formula	symmetry	system	method	remark	result
Hf2SiB6	P6/mmm, no. 191	-	TM	-	volume 9.5 Å³/atom
CsRbKSb	F-43m	-	PBEsol+D3	-	volume 39.6 Å³/atom
ZnCd2HgS3Se	Pm, no. 6	-	DFT-r2SCAN	-	formation energy -0.68 eV/atom
BaAuBSe3	C2/m, no. 12	6 GPa	MACE-MPA-0 (machine-learned potential)	-	volume 23.1 Å³/atom
titanium manganese rhodium germanide TiMnRhGe	F-43m, no. 216	-	LAK	-	hole mass (harmonic mean over directions) 0.376 m_e
Mo-Ir-Rh compound Mo2IrRh	P4/mmm, no. 123	-	PET-OMAD-S (machine-learned potential)	-	volume 14.4 Å³/atom
ZnGa2SeSTe2	P1, no. 1	-	DFT-r2SCAN	-	longest distance from S to its first shell of neighbours 2.363 Å
Pb2CdSeSTe	Cm, no. 8	-	DFT-r2SCAN	-	formation energy -0.59 eV/atom
Li5PS	P4/mmm	-	r2SCAN+D3(BJ)-ATM	-	hole mass (harmonic mean over directions) 0.452 m_e
Li2BiSbS4	P2/m	-	DFT (LDA)	doubtful	mean electronic relative permittivity 10.65; long-wavelength refractive index (mean over directions) 3.263
Mg-Ni-Ga compound MgNi2Ga	P4/mmm, no. 123	-	DFT-r2SCAN	-	resistivity times mean free path, ρλ (in the basal plane) 7.296 10⁻¹⁶ Ω m²; resistivity times mean free path, ρλ (along c) 8.603 10⁻¹⁶ Ω m²
Zn-Ag-Zr-Bi compound ZnAg3Zr4Bi4	I4mm, no. 107	-	DFT-HSE06	-	volume 24.2 Å³/atom
KYF4 (potassium yttrium tetrafluoride)	P4/mmm, no. 123	-	TASK	doubtful	hole mass (harmonic mean over directions) 2.643 m_e
Au-Ag-Sn compound Au3Ag2Sn	R32, no. 155	-	DFT-PBEsol	-	formation energy -0.07 eV/atom
V-Rh compound V2Rh3	Immm, no. 71	12 GPa	DFT-r2SCAN	-	lattice constant a 2.686 Å; lattice constant b 3.521 Å; lattice constant c 13.71 Å; density 10.52 g/cm³; mean distance to the nearest neighbour 2.551 Å; shortest distance from V to its first shell of neighbours 2.528 Å
indium gallium nitride In2GaN3	P-3m1, no. 164	+2% equibiaxial strain in (0001)	optB88-vdW	doubtful: the gap is so narrow that the bands may be crossed or inverted	calculated smallest direct gap 0.451 eV